First-principles data

formula, space group, case, functional, remark, result
diamond cubic Si, Fd-3m, "interstitial Li next to interstitial O, charge +1, Cs symmetry, local vibrational mode: the 4th highest of 4, mostly of atoms other than the defect's O and Li", r2SCAN, -, ν_harm 525 cm-1; ω_harm (⁶Li substituted for ⁷Li at the defect Li) 527 cm-1
gamma-InSe, R3m, "interstitial Si, with the pure elements as reservoirs", r²SCAN+rVV10 with HSE06 band edges, a lower state may be missing; not checked against measurements, formation energy with the Fermi level at midgap 2.70 eV; defect charge state q (E_F at midgap) 2 e
amorphous HfO2 film surface carrying 6.7 fluorine atoms per nm², -, "reaction Hf* + 4 F* + 2 HNMe2(g) → Hf vacancy + HfF2(NMe2)2(g) + 2 HF(g) at a top Hf atom (originally bonded to 5 F and 1 O), lateral cell area of 1.19 nm²", ωB97M-V//r²SCAN+rVV10, "r2SCAN+rVV10 missed its lab check on which materials etch; one patch of a glass that a learned potential made; the surface is metastable, as it has a lower form", ΔE_overall per atom removed 6.74 eV
interstitial O in amorphous In-Ga-Zn-O with an In:Ga:Zn atomic ratio of 3:1:2, -, "site with a peroxo group for q = 0, binding Zn (2.16 Å) and two In (2.21, 2.40 Å) through one O, and two In (2.12, 2.25 Å) through the other", HSE06, "a learned potential made the glass; not checked against measurements, and a related check on crystals missed; one site in one model; includes a lasting rearrangement of the glass", transition level ε(0/2-) measured from the VBM 1.35 eV